DFT results

Mg3La3NiPd2 [P-62m, no. 189], biaxial ε∥ = +1%, (10-10) plane | MACE-MPA-0 (machine-learned potential) | strain energy 1.223 meV/atom | ⟨σ∥⟩ (tension positive) 0.803 GPa
magnesium metagermanate [R3, no. 146], under biaxial strain of -3.6% in the (0001) plane, other dimensions fixed | rigid-ion Morse (force field) | strain energy 45.41 meV/atom | ⟨σ∥⟩ (tension positive) -22.71 GPa
CaInF6 [Fm-3m, no. 225], under biaxial strain of +3% in the (001) plane, other dimensions fixed | PBEsol | strain energy 13.61 meV/atom | ⟨σ∥⟩ (tension positive) 3.337 GPa
La2CoNiCu2Si4 [P4mm, no. 99], under biaxial strain of +3% in the (110) plane, other dimensions fixed | r2SCAN | strain energy 23.62 meV/atom | ⟨σ∥⟩ (tension positive) 7.253 GPa
Sr3RuO6 [C2/m, no. 12], ε = -1.5% along [100], all other strain components zero | PET-OMat-S (machine-learned potential) | strain energy 1.881 meV/atom | uniaxial stress (+ tensile, − compressive) -2.711 GPa
Fr2ZnCdAs2 [P-6m2, no. 187], under biaxial strain of +1.5% in the (0001) plane, other dimensions fixed | PET-MAD-S 1.6 (machine-learned potential) | strain energy 4.334 meV/atom | ⟨σ∥⟩ (tension positive) 1.289 GPa
CaLaSe2 [P4/mmm, no. 123], biaxial ε∥ = -1.5%, (001) plane | PET-MAD-S 1.6 (machine-learned potential) | strain energy 7.047 meV/atom | ⟨σ∥⟩ (tension positive) -2.868 GPa
PbSnSe2 [Amm2], +2% uniaxial strain along [010] | rev-vdW-DF2 | strain energy 1.757 meV/atom | uniaxial stress (+ tensile, − compressive) 1.104 GPa
fergusonite yttrium niobate, biaxial ε∥ = -1.5%, (010) plane | r2SCAN | strain energy 6.638 meV/atom | ⟨σ∥⟩ (tension positive) -5.533 GPa
barium orthosilicate [P2_1/m, no. 11], biaxial ε∥ = -2.4%, (100) plane | MACE-MPA-0+D3(BJ) (machine-learned potential) | strain energy 5.780 meV/atom | ⟨σ∥⟩ (tension positive) -2.183 GPa
alpha-cesium lead trichloride, +3% uniaxial deformation along [110] | PBEsol | strain energy 1.543 meV/atom | uniaxial stress (+ tensile, − compressive) 0.505 GPa
Cd3Be2Se4Te [R3m, no. 160], +1% uniaxial deformation along [0001] | r2SCAN | strain energy 0.747 meV/atom | uniaxial stress (+ tensile, − compressive) 0.953 GPa
Pd8Sn3 [C2/m], +1.5% uniaxial strain along [100] | r²SCAN+D3(BJ)-ATM | strain energy 0.674 meV/atom | uniaxial stress (+ tensile, − compressive) 1.036 GPa
Hf2CN4 [P-3m1, no. 164], biaxial ε∥ = +1%, (0001) plane | HSE06 (remark: doubtful) | strain energy 2.450 meV/atom
Mn2Co2Al7 [C2/m, no. 12], biaxial ε∥ = -2%, (001) plane | MACE-MPA-0 (machine-learned potential) | strain energy 7.612 meV/atom | ⟨σ∥⟩ (tension positive) -4.749 GPa
Sn3SeTe2 [P-3m1], +1% uniaxial strain along [0001] | vdW-DF3-opt2 | strain energy 0.403 meV/atom | uniaxial stress (+ tensile, − compressive) 0.445 GPa
TiNbN2 [P4/mmm], -1.6% biaxial strain in the (001) plane | vdW-DF-cx (remark: doubtful) | strain energy 12.65 meV/atom
Sr3Hg2P4 [C2/m, no. 12], biaxial ε∥ = +3%, (010) plane | r2SCAN | strain energy 13.25 meV/atom | ⟨σ∥⟩ (tension positive) 2.815 GPa
A15 Mo3Al [Pm-3n, no. 223], biaxial ε∥ = +2.25%, (111) plane | CHGNet 0.3.0 (machine-learned potential) | strain energy 7.144 meV/atom | ⟨σ∥⟩ (tension positive) 3.182 GPa
B7N3P3As [Imm2], +0.8% uniaxial strain along [001] | PBEsol | strain energy 0.663 meV/atom | uniaxial stress (+ tensile, − compressive) 3.135 GPa
CoI3 [C2/m], -1.6% uniaxial strain along [010] | r²SCAN+rVV10 | strain energy 1.682 meV/atom | uniaxial stress (+ tensile, − compressive) -1.039 GPa
alpha-magnesium sesquicarbide, biaxial ε∥ = -2%, (001) plane | PET-OMat-S (machine-learned potential) | strain energy 5.835 meV/atom | ⟨σ∥⟩ (tension positive) -3.583 GPa
Mn2Ga3 [P-3m1, no. 164], biaxial ε∥ = -1.2%, (0001) plane | PET-OMat-S (machine-learned potential) | strain energy 2.945 meV/atom | ⟨σ∥⟩ (tension positive) -2.639 GPa
monoclinic Ba2BiTaO6, biaxial ε∥ = +3%, (010) plane | r2SCAN (remark: doubtful: two programs disagree under PBEsol) | strain energy 19.41 meV/atom